At the GGA-PBE level, a substitutional Ge impurity at the Si site in MoNiSi (F-43m, #216) (site fraction 1/8) shows a near-Fermi-level density of states (DOS, window half-width ≈ 0.4 eV) of 0.981 states/eV per atom, a DOS spin polarization near E_F of 19.97 %, a M_tot per cell of 12.79 Bohr magnetons and a maximum atom-resolved spin moment of 1.174 Bohr magnetons.
At the RPBE level, the (11-20) surface of Li2ClI (R-3m) (8.0 Å film) shows an EA of 1.59 eV.
At the SevenNet-l3i5 (machine-learned potential) level, the (010) surface of HfPdSi (Pnma, #62) (slab thickness = 7.7 Å) shows a γ_surf of 1.90 J/m^2.
According to GGA-PBEsol, Hf3N4 (I-43d, #220) has a length of lattice vector a of 7.519 angstrom, a volumetric mass density of 9.241 g/cm³, a ⟨d_NN⟩ of 2.044 angstrom and an average distance d_avg from Hf to the 4 nearest atoms of 2.044 angstrom. Experiment gives Hf3N4 (cubic (c-Hf3N4), I-43d) a density of 13.06 g/cm³.
At the GGA-PBEsol level, ordered Mg0.6Zn0.4O (C2/m, #12) shows an electron effective mass m* of 0.29 m_e.
According to GGA-PBE, a neutral missing N atom (site 1 of 4) in ordered Ga0.5Al0.5N (Cm, #8) (in-plane biaxial strain of -3.6%, (100) orientation (parent hexagonal {0001}), 32-atom simulation cell) (remark: doubtful: the moment doesn't fit the electron count, so bands are partly filled on this k-mesh) has a M_tot per cell of 0.540 Bohr magnetons and a maximum atom-resolved spin moment of 0.030 Bohr magnetons.
According to GGA-PBEsol, the (100) surface of PtBi2 (I4/mmm, #139) (slab thickness = 10.2 Å) has a γ_surf of 0.56 J/m^2.
According to MACE-MPA-0 (machine-learned potential), AlGa7C2O8 (P1, #1) has an incompressibility of 81 GPa.